DFT results

We ran r2SCAN on substitutional Mg on the Ti site (Mg_Ti) in anatase (TiO2) (M_tot = 1 μ_B at q = +1, M_tot = 0 μ_B at q = 0) (remark: the same atoms are lower as another defect; such energies were too low in their lab check) and found that its vertical emission energy if radiative (electron capture at charge +1) is 1.17 eV.

When substitutional Sc on the La site (Sc_La) in A-type La2O3 (M_tot = 1 μ_B at q = +1, M_tot = 0 μ_B at q = 0) is calculated with HISS (remark: such values missed their lab check), the vertical emission energy if radiative (electron capture at charge +1) is 3.58 eV and the vertical photoionization energy (electron release from charge 0) is 5.88 eV.

We ran r2SCAN on Pd on Ga's site in zinc-blende GaAs (space group F-43m) (net spin 2 μB at charge +1 and 3 μB at charge 0) (remark: the spin is unsure; such energies were too low in their lab check) and found that its vertical emission energy if radiative (electron capture at charge +1) is 0.83 eV, its vertical photoionization energy (electron release from charge 0) is 0.94 eV and its vertical photoionization energy (hole release from charge +1) is 0.13 eV.

When Sc on Hf's site next to a vacancy of O in monoclinic HfO2 (space group P21/c) (on the O site with 3 Hf neighbours at a mean 2.08 Å, net spin 0 μB at charge +1 and 1 μB at charge 0, in a metastable form at charge 0) is calculated with r2SCAN (remark: such energies were too low in their lab check), the vertical emission energy if radiative (electron capture at charge +1) is 0.16 eV and the vertical photoionization energy (electron release from charge 0) is 2.53 eV.

When substitutional Fe on the B site (Fe_B) in BN (space group F-43m, no. 216) (total magnetic moment 4 μB for q = +1 and 5 μB for q = 0, metastable configuration at q = +1) is calculated with r2SCAN (remark: a lower electronic state was found; such energies were too low in their lab check), the vertical emission energy if radiative (electron capture at charge +1) is 4.13 eV, the vertical photoionization energy (electron release from charge 0) is 4.94 eV, the vertical emission energy if radiative (hole capture at charge 0) is 0.06 eV and the vertical photoionization energy (hole release from charge +1) is 0.86 eV.

We ran DD-r2SCAN on a C interstitial defect adjacent to a substitutional In dopant (C_i–In_Si) in c-Si (M_tot = 1 μ_B at q = 0, M_tot = 0 μ_B at q = -1) (remark: such values missed their lab check) and found that its vertical emission energy if radiative (electron capture at charge 0) is 0.39 eV, its vertical photoionization energy (electron release from charge -1) is 0.58 eV, its vertical emission energy if radiative (hole capture at charge -1) is 0.56 eV and its vertical photoionization energy (hole release from charge 0) is 0.76 eV.

When substitutional Na on the Ga site (Na_Ga) in monoclinic Ga2O3 (6-fold O-coordinated Ga site, mean distance 2.00 Å, total magnetic moment 1 μB for q = -1 and 0 μB for q = -2) is calculated with HSE06 (remark: such energies were too low in their lab check), the vertical emission energy if radiative (electron capture at charge -1) is 1.48 eV and the vertical photoionization energy (electron release from charge -2) is 3.71 eV.

When As on O's site in monoclinic ZrO2 (space group P21/c) (on the O site with 4 Zr neighbours at a mean 2.21 Å, net spin 1 μB at charge +4 and 0 μB at charge +3) is calculated with r2SCAN (remark: it has rearranged away from the named sites; one charge is never the lowest (negative U); such energies were too low in their lab check), the vertical emission energy if radiative (electron capture at charge +4) is 2.38 eV and the vertical photoionization energy (electron release from charge +3) is 3.96 eV.

When substitutional La on the Zr site (La_Zr) in ordered Hf0.5Zr0.5O2 (space group Pc, no. 7) (M_tot = 3 μ_B at q = +2, M_tot = 2 μ_B at q = +1) is calculated with r2SCAN (remark: the same atoms are lower as another defect; the spin is unsure; one charge would lose its carrier to a band; such energies were too low in their lab check), the vertical emission energy if radiative (electron capture at charge +2) is 3.75 eV.

When substitutional Al on the C site (Al_C) in 4H-SiC (space group P63mc, no. 186) (cubic-like C lattice site (k), N↑ − N↓ = 1 at charge +2 and 2 at charge +1 (moments in μB), local-minimum but not lowest-energy structure at charge +1) is calculated with r2SCAN (remark: the same atoms are lower as another defect; a lower electronic state was found; the spin is unsure; such energies were too low in their lab check), the vertical emission energy if radiative (electron capture at charge +2) is 0.99 eV, the vertical photoionization energy (electron release from charge +1) is 2.54 eV, the vertical emission energy if radiative (hole capture at charge +1) is 0.07 eV and the vertical photoionization energy (hole release from charge +2) is 1.61 eV.

We ran HISS on an In vacancy defect adjacent to substitutional Ti on the In site (Vac_In–Ti_In) in cubic In2O3 (6-fold O-coordinated In site (mean distance 2.18 Å) and 6-fold O-coordinated In site (mean distance 2.19 Å), total magnetic moment 1 μB for q = -1 and 0 μB for q = -2, metastable configuration for q = -1) (remark: one charge is never the lowest (negative U); the host also self-traps holes; such values missed their lab check) and found that its vertical emission energy if radiative (hole capture at charge -2) is 0.75 eV and its vertical photoionization energy (hole release from charge -1) is 3.31 eV.

We ran DD-r2SCAN on substitutional Co on the Y site (Co_Y) in cubic Y2O3 (space group Ia-3, no. 206) (6-fold O-coordinated Y site, mean distance 2.28 Å, total magnetic moment 4 μB for q = 0 and 3 μB for q = -1) (remark: the host also self-traps holes; such values missed their lab check) and found that its vertical emission energy if radiative (hole capture at charge -1) is 1.44 eV and its vertical photoionization energy (hole release from charge 0) is 3.98 eV.

When a N vacancy defect adjacent to substitutional Fe on the Ga site (Vac_N–Fe_Ga) in wurtzite GaN (space group P63mc, no. 186) (M_tot = 4 μ_B at q = +2, M_tot = 5 μ_B at q = +1) is calculated with DD-r2SCAN (remark: such values missed their lab check), the vertical emission energy if radiative (electron capture at charge +2) is 1.73 eV, the vertical photoionization energy (electron release from charge +1) is 3.63 eV, the vertical emission energy if radiative (hole capture at charge +1) is 0.06 eV and the vertical photoionization energy (hole release from charge +2) is 1.96 eV.

We ran r2SCAN on substitutional C on the Al site (C_Al) in α-Al2O3 (space group R-3c, no. 167) (M_tot = 1 μ_B at q = 0, M_tot = 0 μ_B at q = -1) (remark: it has rearranged away from the named sites; such energies were too low in their lab check) and found that its vertical emission energy if radiative (electron capture at charge 0) is 0.27 eV, its vertical photoionization energy (electron release from charge -1) is 5.59 eV, its vertical emission energy if radiative (hole capture at charge -1) is 1.56 eV and its vertical photoionization energy (hole release from charge 0) is 6.88 eV.

We ran HISS on a H interstitial defect adjacent to substitutional In on the Zn site (H_i–In_Zn) in zincite (ZnO) (total magnetic moment 1 μB for q = +1 and 0 μB for q = 0, metastable configuration at q = +1) (remark: one charge is never the lowest (negative U); the pair isn't bound at some charges; such values missed their lab check) and found that its vertical emission energy if radiative (electron capture at charge +1) is 0.35 eV, its vertical photoionization energy (electron release from charge 0) is 2.76 eV, its vertical emission energy if radiative (hole capture at charge 0) is 0.70 eV and its vertical photoionization energy (hole release from charge +1) is 3.11 eV.

When a substitutional Na dopant (Na_C) in cubic diamond (C) (M_tot = 3 μ_B at q = 0, M_tot = 2 μ_B at q = -1) is calculated with HSE06 (remark: the spin is unsure; such energies were too low in their lab check), the vertical emission energy if radiative (electron capture at charge 0) is 1.88 eV, the vertical photoionization energy (electron release from charge -1) is 2.09 eV, the vertical emission energy if radiative (hole capture at charge -1) is 3.20 eV and the vertical photoionization energy (hole release from charge 0) is 3.42 eV.